Calculations on S substituting for O in VOF2 [Pnn2] (1 in 8) with DFT (r2SCAN) yield a lattice constant a of 5.406 Å, a lattice constant b of 7.407 Å, a lattice constant c of 5.186 Å, a mean distance from the doped site to its nearest neighbour of 2.065 Å and a change in volume per atom of 0.837 %.
Calculations on Y substituting for La in LaRh2PtB [P2/m] (1 in 6) with DFT (r2SCAN) yield a lattice constant a of 4.245 Å, a lattice constant b of 4.303 Å, a lattice constant c of 4.301 Å, a mean distance from the doped site to its 12 nearest neighbours of 2.979 Å and a change in volume per atom of -0.996 %.
Calculations on Re substituting for Ge in Ag2GeS3 [Cmc21] (16.7% Re) with hybrid DFT (HSE06) yield a lattice constant a of 11.92 Å, a lattice constant b of 7.079 Å, a lattice constant c of 6.459 Å, a mean distance from the doped site to its 4 nearest neighbours of 2.236 Å and a change in volume per atom of 0.049 %.
Calculations on Mg substituting for In (13-fold site) in In8GaSn6 [R-3] (1 in 16) with DFT (PBEsol) yield a lattice constant a of 8.341 Å, a lattice constant c of 19.20 Å, a mean distance from the doped site to its 13 nearest neighbours of 3.352 Å and a change in volume per atom of -0.977 %.
Calculations on S substituting for Se (site 2 of 4) in TaWSe2Te2 [P3m1] (1 in 12) with r2SCAN+rVV10 yield a lattice constant a of 3.486 Å, a lattice constant c of 27.15 Å, a mean distance from the doped site to its 3 nearest neighbours of 2.474 Å and a change in volume per atom of -0.536 %.
Calculations on tetragonal MgZr4Zn intermetallic [P4/mmm] with DFT (PBEsol) yield a lattice constant a of 3.054 Å, a lattice constant c of 13.40 Å, a density of 6.038 g/cm³, a mean distance to the nearest neighbour of 2.983 Å and a shortest distance between two atoms of 2.912 Å.
With DFT (r2SCAN), we obtain for the As_Ge defect (site 3 of 3) in orthorhombic Sr4SiGe3 [Pmm2] (site fraction 1/12) a lattice constant a of 4.161 Å, a lattice constant b of 4.809 Å, a lattice constant c of 11.39 Å, a mean distance from the doped site to its 2 nearest neighbours of 2.720 Å and a change in volume per atom of -0.051 %.
With DFT (r2SCAN), we obtain for tetragonal NiCuZnAl intermetallic [P4mm] a lattice constant a of 2.893 Å, a lattice constant c of 5.806 Å, a density of 7.335 g/cm³, a mean distance to the nearest neighbour of 2.480 Å and a shortest distance between two atoms of 2.437 Å.
Calculations on orthorhombic LaPtNi2Pd2 intermetallic [Cmmm] with DFT (r2SCAN) yield a lattice constant a of 5.344 Å, a lattice constant b of 9.239 Å, a lattice constant c of 4.068 Å, a density of 10.98 g/cm³, a mean distance to the nearest neighbour of 2.626 Å and a mean distance from Pd to its 8 nearest neighbours of 2.619 Å.
With DFT (r2SCAN), we obtain for the Rh_In defect in chalcopyrite copper indium selenide [I-42d] (site fraction 1/8) a lattice constant a of 5.806 Å, a lattice constant c of 11.40 Å, a mean distance from the doped site to its 4 nearest neighbours of 2.427 Å and a change in volume per atom of -2.286 %.
With DFT (PBEsol), we obtain for a film, in (001) orientation, of BaMgAg intermetallic (with a thickness of about 9 Å, orientation given in the ordered crystal's own axes) a lattice constant a of 4.852 Å, a lattice constant b of 7.959 Å, a mean distance to the nearest neighbour of 2.972 Å and a height between the outermost atoms of 8.098 Å.
Calculations on cubic NbVW2 intermetallic [F-43m] with DFT (r2SCAN) yield a lattice constant a of 6.309 Å.
With DFT (PBEsol), we obtain for the Ba_Eu defect in tetragonal europium iron silicide (EuFe2Si2) [I4/mmm] (site fraction 1/5) a lattice constant a of 3.965 Å, a lattice constant c of 9.885 Å, a mean distance from the doped site to its 16 nearest neighbours of 3.170 Å and a change in volume per atom of 3.279 %.
Calculations on the Zn_Cu defect (site 4 of 4) in trigonal Co2PtCu4Al3 intermetallic [P3m1] (site fraction 1/12) with DFT (r2SCAN) yield a lattice constant a of 4.068 Å, a lattice constant c of 10.02 Å, a mean distance from the doped site to its 11 nearest neighbours of 2.705 Å and a change in volume per atom of 0.513 %.
Calculations on the Zn_Ni defect in tetragonal nickel(II) aluminate [I41/amd] (site fraction 1/4) with DFT (PBEsol) yield a lattice constant a of 5.708 Å, a lattice constant c of 8.079 Å, a mean distance from the doped site to its 4 nearest neighbours of 1.945 Å and a change in volume per atom of 0.224 %.
With hybrid DFT (HSE06), we obtain for the Ag_Pb defect (site 2 of 3) in monoclinic lead titanium oxide (Pb3TiO5) [P21] (Ag doping level: 8.33%) a lattice constant a of 5.629 Å, a lattice constant b of 10.63 Å, a lattice constant c of 5.734 Å, a mean distance from the doped site to its 4 nearest neighbours of 2.164 Å and a change in volume per atom of 0.731 %.
Calculations on cubic hafnium aluminum nitride (Hf6Al2N) [Fm-3m] with DFT (r2SCAN) yield a lattice constant a of 8.740 Å, a density of 11.33 g/cm³, a mean distance to the nearest neighbour of 2.421 Å and a shortest distance between two atoms of 2.230 Å.
Calculations on monoclinic barium strontium ruthenium oxide (Ba3SrRu4O12) [Pm] with DFT (PBEsol) yield a lattice constant a of 5.590 Å, a lattice constant b of 7.927 Å and a lattice constant c of 5.615 Å.
With DFT (r2SCAN), we obtain for cubic Cu7Sn intermetallic [Fm-3m] a lattice constant a of 7.421 Å.
Calculations on the Cu_Cd defect (site 1 of 2) in monoclinic magnesium cadmium zinc oxide (MgCd2Zn3O6) [Pm] (site fraction 1/4) with DFT (r2SCAN) yield a lattice constant a of 5.603 Å, a lattice constant b of 3.327 Å, a lattice constant c of 8.191 Å, a mean distance from the doped site to its 4 nearest neighbours of 1.968 Å and a change in volume per atom of -3.541 %.
With DFT (r2SCAN), we obtain for the C_P defect in enargite-type copper selenophosphate (site fraction 1/4) a lattice constant a of 7.574 Å, a lattice constant b of 6.611 Å, a lattice constant c of 6.332 Å, a mean distance from the doped site to its 4 nearest neighbours of 2.033 Å and a change in volume per atom of -2.870 %.
Calculations on the Cl_O defect (site 1 of 2) in orthorhombic lanthanum cobaltate [Pnma] (Cl doping level: 8.33%) with DFT (PBEsol) yield a lattice constant a of 5.557 Å, a lattice constant b of 7.608 Å, a lattice constant c of 5.584 Å, a mean distance from the doped site to its 2 nearest neighbours of 2.144 Å and a change in volume per atom of 8.850 %.
Calculations on rhombohedral B5P2As2Sb [R3m] with DFT (r2SCAN) yield a lattice constant a of 3.385 Å and a lattice constant c of 41.51 Å.
With DFT (r2SCAN), we obtain for the Ga_In defect (next to 3 Ag and 9 In) in trigonal Ag3In4Sn intermetallic [P3m1] (site fraction 1/16) (remark: doubtful: the cells may differ in a second way, such as a distortion that only some of them made, so their differences needn't come from the stated change) a lattice constant a of 3.159 Å, a lattice constant c of 21.10 Å, a mean distance from the doped site to its 12 nearest neighbours of 3.119 Å and a change in volume per atom of -0.333 %.
Calculations on padmaite (PdBiSe) with DFT (r2SCAN) yield a lattice constant a of 6.497 Å. When it is measured, a = 6.448 Å (padmaite).
Calculations on Sc substituting for Ga in zinc-blende GaN [F-43m] (1 in 16) with DFT (r2SCAN) yield a lattice constant a of 4.530 Å, a mean distance from the doped site to its 4 nearest neighbours of 2.066 Å and a change in volume per atom of 1.590 %.
With DFT (r2SCAN), we obtain for tetragonal VRh6Ga intermetallic [P4/mmm] a lattice constant a of 3.794 Å and a lattice constant c of 7.564 Å.
Calculations on monoclinic dibarium titanate [P21/c] with hybrid DFT (HSE06) yield a lattice constant a of 6.165 Å, a lattice constant b of 7.671 Å, a lattice constant c of 11.87 Å and a β of the conventional cell of 117.4 °.
With DFT (PBEsol), we obtain for the Eu_La defect in tetragonal barium lanthanum manganese sulfide (BaLa2MnS5) [I4/mcm] (site fraction 1/8) (remark: not the ground state) a lattice constant a of 7.871 Å, a lattice constant c of 13.48 Å, a mean distance from the doped site to its 8 nearest neighbours of 2.980 Å and a change in volume per atom of -0.567 %.
With DFT (r2SCAN), we obtain for the Cu_Zn defect (site 1 of 2) in trigonal cadmium mercury zinc selenide (CdHgZnSe3) [P3m1] (site fraction 1/6) a lattice constant a of 4.226 Å, a lattice constant c of 20.84 Å, a mean distance from the doped site to its 4 nearest neighbours of 2.481 Å and a change in volume per atom of -0.712 %.
Calculations on TiTaNbCo9 [Amm2] with DFT (r2SCAN) yield a lattice constant a of 3.579 Å, a lattice constant b of 5.066 Å and a lattice constant c of 15.20 Å.
Calculations on the Fe_Ru defect in orthorhombic WMoRuIr intermetallic [Pmmm] (site fraction 1/8) with DFT (r2SCAN) yield a lattice constant a of 3.863 Å, a lattice constant b of 3.894 Å, a lattice constant c of 3.904 Å, a mean distance from the doped site to its 12 nearest neighbours of 2.744 Å and a change in volume per atom of -0.322 %.